reaction Rh(MeCp)(chd)* → Rh(chd)* + (MeCp)* on Rh(211) precovered with 7.9 NH per nm², 1.78 nm² cell, chd: 1,3-cyclohexadiene
functional: optB88-vdW//rev-vdW-DF2
remark: the same calculation in rev-vdW-DF2 missed its lab check on clean surfaces' barriers; getting through the layer probably has a higher barrier
ETS − EIS, with the adsorbed reactant as initial state: 0.90 eV
energy of the activated complex relative to the reactant in the gas phase: -0.32 eV

the reaction Mo(CH2CHCHCH2)3* → Mo(CH2CHCHCH2)2(CH2CHCHCH)* + H* on Mo(110) precovered with 9.1 NH per nm², 1.75 nm² cell
functional: r2SCAN+rVV10//rev-vdW-DF2
remark: the same calculation in rev-vdW-DF2 missed its lab check on clean surfaces' barriers; an adsorbed state may be short-lived; the layer has a lower arrangement that the search missed; the barrier may be too low, as DFT didn't follow the whole path
ETS − EIS, with the adsorbed reactant as initial state: 0.97 eV

N2H4* → NH2NH* + H* on Ru(0001) precovered with 1.3 dmpd nm⁻², 1.59 nm² cell, dmpd: 2,4-dimethylpentadienyl
functional: rev-vdW-DF2
remark: this method missed its lab check on clean surfaces' barriers
ETS − EIS, with the adsorbed reactant as initial state: 0.80 eV
transition-state energy relative to the separately adsorbed products: 1.52 eV

reaction AlH3(N(CH3)3)* → AlH2(N(CH3)3)* + H* on Al-terminated RuAl(100) precovered with 5.6 Cl per nm², 1.07 nm² cell
functional: rev-vdW-DF2
remark: this method missed its lab check on clean surfaces' barriers; the search may have missed a lower arrangement of the layer
ETS − EIS, with the adsorbed reactant as initial state: 0.60 eV
transition-state destabilization relative to the clean surface, both energies referenced to the gas (positive = less stable): -1.34 eV

*CH3OH → *CH3O + *H on CH2CHCH2*-precovered Ir(111), 2.9 CH2CHCH2* nm⁻², 1.03 nm² cell
functional: optB88-vdW//rev-vdW-DF2
remark: the same calculation in rev-vdW-DF2 missed its lab check on clean surfaces' barriers
ETS − EIS, with the adsorbed reactant as initial state: 0.60 eV
transition-state energy relative to the separately adsorbed products: 0.61 eV

reaction N2* → 2 N* on Si-terminated NbSi2(10-12) precovered with 5.9 N per nm², 1.53 nm² cell
functional: rev-vdW-DF2
remark: this method missed its lab check on clean surfaces' barriers; the surface itself rearranges; the layer rearranges into a lower form than its reference; counts from the reactant's rearranged layer
ETS − EIS, with the adsorbed reactant as initial state: 0.79 eV
transition-state energy relative to the separately adsorbed products: 1.95 eV

reaction Al(EtCp)* → Al* + (EtCp)* on Al-terminated NiAl(100)
functional: rev-vdW-DF2
remark: this method missed its lab check; an adsorbate's ring lies on the surface, and has nearly left its metal; the barrier may be far too high, as the path may not begin at the reactant's lowest pose
ETS − EIS, with the adsorbed reactant as initial state: 0.51 eV

SiHI3(ads) → SiI3(ads) + H(ads) on CoSi2(110) with mixed Co/Si termination
functional: RPBE//rev-vdW-DF2
remark: it probably has a faster way to split; the saddle is mainly another motion than the bond's breaking; the reactant is unbound in this method, so this means little; the top lies below the separated reactants or products
ETS − EIS, with the adsorbed reactant as initial state: -0.04 eV